Ga2IrRuSr (I-4m2); r2SCAN+SOC; density of electronic states g(E) within roughly 0.2 eV on either side of the Fermi level 0.705 states/eV per atom
HfZr7N8O4 (Imm2); hybrid DFT (HSE06); ΔEf -2.27 eV per atom
Co4Hf3Si4 (Immm), neutral hafnium vacancy (6-fold site), 33-atom simulation cell; DFT (r2SCAN); density of electronic states g(E) within roughly 0.4 eV on either side of the Fermi level 0.644 states/eV per atom
CdCu2SiS3Se (Cm); DFT (PBEsol); polycrystalline transverse sound velocity 2.490 km s⁻¹; θD from elastic constants 309.7 K